DFT results

When La on Ta's site in TaN [P-6m2] is calculated with DFT (r2SCAN) (remark: a structure wasn't relaxed in its final electronic state), the QTAIM atomic charge q(La) is 1.31 e, the μ(La) is 0.22 μ_B, the relaxation volume ΔV_rel is 11.6 Å³, the shortest La-N interatomic distance is 2.39 Å and the shortest La-Ta interatomic distance is 2.92 Å.